Calculated properties

PBEsol ΔSCF on r²SCAN+rVV10 geometries predicts that a C atom (bonded to 3 H and N; C-N 1.45 Å; one of 2 alike) of intact adsorbed Hf(NEtMe)4 on fluorinated (1̄11) face of monoclinic-phase HfO₂ carrying 18.3 fluorine atoms per square nanometer (adsorption density 0.76 nm⁻²) (remark: its lab check passed, but had no case like this; the surface is metastable, as it has a lower form; a bond of the surface opens) has a C 1s BE (vs. E_vac of the adsorbate-free surface, one-point calibration to experiment) of 291.88 eV.
hybrid DFT (HSE06) predicts that a Ga vacancy near the interface of HfO2 on GaAs(110) (3.3 Å into the GaAs from interface 2, the lower (110) face of GaAs against HfO2, at a site bonded to 4 As) (remark: one site in one model; a metastable level; the defect moves or rebonds away from this site; this method missed its lab check) has a thermodynamic charge-state transition energy (+1/0) from the valence band top of GaAs of 0.84 eV, a trap depth below the GaAs conduction band edge, +1/0 transition of 0.41 eV, an ε(+1/0) − E_VBM, a-HfO₂ of 3.98 eV and a (+1/0) charge transition level below the CBM of amorphous HfO₂ of 1.57 eV.
RPBE on r²SCAN geometries predicts that Ge at the P position in molybdenum phosphide (MoP) [No. 187] (chemical-potential range limited by precipitation of the pure elements or by vacancies forming spontaneously, without other compounds as competing phases) (remark: not checked against measurements) has a heat of solution of bulk germanium at the Mo-rich limit of -0.02 eV and a heat of solution of bulk germanium at the P-rich limit of 1.23 eV.
ωB97X-D3(BJ) gives the product complex of the gas-phase ligand exchange TaH2(CH3)Cl2 + BH3 → TaH3Cl2 + BH2CH3 (singlet) an entropy change from the isolated reactants at 298 K and 1 bar of -165.9 J/(mol K), a Ta–B bond length (additional bond between the reactants) of 2.20 angstrom, a Ta–B Mayer BO (additional inter-reactant bond) of 0.62, a Ta–H bond length (additional bond between the reactants) of 1.98 angstrom, a Ta–H Mayer BO (additional inter-reactant bond) of 0.35 and a Hirshfeld group charge Q of the atoms originating from the first reactant of 0.00 e.
PBE0-D3(BJ)//ωB97X-D3(BJ) predicts that the gas-phase dissociative electron attachment e⁻ + PtCl2(tmeda) → PtCl(tmeda)⁻ (rearranged) + Cl (tmeda: tetramethylethylenediamine) (remark: not checked against measurements) has a thermochemical threshold at 0 K of 3.06 eV.
PBEsol on HSE06 geometries predicts that B at the Si position adjacent to B at the Si position in 3C-silicon carbide [No. 216] (3C polytype, charge -1, spin 1/2, about Cs symmetry, nucleus: C with 1 B at 1.65 Å and 3 Si at 1.90 to 1.91 Å, 3.14 Å from the atom with the most spin, mean of 2 alike) has a ¹³C Fermi contact term a of 6.97 MHz, a ¹³C anisotropic hyperfine parameter b (A∥ = a + 2b) of 3.40 MHz and an atomic spin population (Voronoi partitioning) of 0.031 electrons.
binary-encounter-Bethe (BEB) theory on G0W0 levels//ωB97X-D3(BJ) predicts that gaseous SeHEt (name: ethylhydridoselenium) (remark: not checked against measurements) has a Maxwellian EII rate coefficient at kT_e = 2 eV of 4.6e-16 m³/s, a Maxwellian EII rate coefficient at kT_e = 3 eV of 3.2e-15 m³/s, a Maxwellian EII rate coefficient at kT_e = 5 eV of 1.8e-14 m³/s and a Maxwellian EII rate coefficient at kT_e = 10 eV of 8.5e-14 m³/s.
HSE06-D3(BJ)//r²SCAN+rVV10 gives the etch step (*Ge)(*GeH)2GeCl + H2O(g) → (*Ge)(*GeH)GeCl(OH) + *GeH2 (H2O breaking the Ge-Ge chain bond) on Ge(110) with a monolayer of H (one on each outermost Ge atom) (in-plane cell area of 1.36 nm²) (remark: r2SCAN+rVV10 missed its lab check on barriers) an energy barrier from the adsorbed reactants to the transition state of 2.61 eV, an ETS (relative to separated reactants) of 2.40 eV and an energy barrier for the reverse reaction of 1.05 eV.